Computed values

Compound & Symmetry & Case & expt. & Method & Remark & Result \\
\hline
rutile manganese difluoride & - & - & ordered moment = 4.98 μB (rutile, for Mn, extrapolated to 0 K) & PBEsol+U & not the ground state & maximum local spin moment 4.732 μ_B \\
Sn₃Na & Pm3̄m & - & - & r2SCAN meta-GGA & - & D(E) averaged from about 0.4 eV below to about 0.4 eV above E_F 0.449 states/eV per atom \\
BiSbSe₂Te & - & two-dimensional structure & - & HSE06@PBE & - & IP 5.81 eV \\
cubic silver(I) oxide & Pn3̄m & (111) slab, film 11.1 angstroms in thickness & - & GGA-PBE & - & EA 4.72 eV \\
alpha-sodium disulfide & - & (101̄0) slab, film 11.0 angstroms in thickness & - & PBE0@PBE & - & EA 2.59 eV \\
In2GaSeS3 & P3m1 & sheet, 2 layers & - & rev-vdW-DF2 & - & calculated electronic band gap 0.00 eV \\
SnPdNiAu & P3m1 & (112̄0) slab, film 4.0 angstroms in thickness & - & MACE-MPA-0 (machine-learned potential) & - & surface energy per unit area 0.81 J/m2 \\
rocksalt hafnium mononitride & - & - & - & DFT-LDA & doubtful & D(E) averaged from about 0.4 eV below to about 0.4 eV above E_F 0.283 states/eV per atom \\
body-centered cubic vanadium & - & - & a = 3.039 Å (bcc, 298 K), density = 6110 kg/m³, or 6.11 g/cm³ (bcc, 292 K) & GGA-PBEsol & - & a 2.959 angstrom; density ρ 6.529 g/cm³; mean nearest-neighbour distance 2.563 angstrom; average distance from V to its 8 nearest neighbors 2.563 angstrom \\
InSc₃YN₅ & I4mm & (110) slab, film 6.9 angstroms in thickness & - & DFT-LDA & - & EA 3.04 eV \\
cristobalite-like germanium diselenide & I4̄2d & (110) slab, film 10.2 angstroms in thickness & - & GGA-PBE & - & IP 5.68 eV \\
GaIn₃Cu₄O₈ & P3̄m1 & Vac_In× defect (site 2 of 2), 48-atom supercell, referenced to the pure elements & - & PET-OMat-S (machine-learned potential) & - & ΔE_f 5.83 eV \\
chalcopyrite magnesium silicon nitride & - & Sb_Mg defect, sublattice concentration 1/10 & - & BLYP+D3 & - & net μ_spin per cell 0.925 μ_B; maximum local spin moment 0.403 μ_B \\
Sn4C3Ge & R3m & (11-20) surface, 3.8 Å film & - & PBE+D3(BJ) & - & IP 4.95 eV \\
NiCoFe & I4mm & (100) slab, film 4.9 angstroms in thickness & - & GGA-PBEsol & - & D(E) averaged from about 0.2 eV below to about 0.2 eV above E_F 1.212 states/eV per atom; spin polarisation in the vicinity of the Fermi level -69.43 %; maximum local spin moment 2.790 μ_B \\
InAl2N3 & Cmc21 & Zn substituting for Al (site 2 of 2), 1 in 8 & - & DFT-LDA & doubtful & net μ_spin per cell 0.173 μ_B; maximum local spin moment 0.030 μ_B \\